{"compound": "Ti3PtAl4", "space_group": "Pm", "system": "lattice fixed to that of Ti3PtSi4", "method": "MS2", "computed bandgap [eV]": 0.0}
{"compound": "3R-CuRhO2", "system": "(0001)-plane biaxial strain: +3%, cell clamped out of plane", "method": "DFT-PBEsol", "remark": "doubtful", "mean clamped-ion dielectric constant": 12.18, "direction-averaged n(0)": 3.489}
{"compound": "Si2CO6", "space_group": "C222", "method": "DFT-r2SCAN", "effective mass of electrons [m_0]": 0.54}
{"compound": "Bi2Te2Se", "system": "sheet, -2% biaxial strain in its plane", "method": "LDA+SOC", "computed bandgap [eV]": 0.4}
{"compound": "NbAs2", "space_group": "Pa-3", "method": "DFT-PBEsol", "remark": "doubtful: it includes the strain energy of another functional's geometry", "total energy with respect to the C2/m structure [meV/atom]": 776.6}
{"compound": "HfNiSi", "space_group": "F-43m", "system": "-0.75% biaxial strain in the (001) plane", "method": "DFT-PBEsol", "volume [Å³ per atom]": 16}
{"compound": "ZrReS4", "space_group": "P-6m2", "method": "PBE+D3(BJ)", "crystal density [g/cc]": 5.830, "mean nearest-neighbour distance [Å]": 2.474, "lattice constant a [Å]": 3.373, "lattice parameter c [Å]": 11.73, "⟨d⟩ from the Re site to its 6 NNs [Å]": 2.415}
{"compound": "Mn4PtO5", "space_group": "P2/m", "method": "PBE+U", "lattice constant a [Å]": 4.958, "length of lattice vector b [Å]": 5.556, "lattice parameter c [Å]": 9.958, "angle between the a and c axes of the conventional cell [degrees]": 103.7}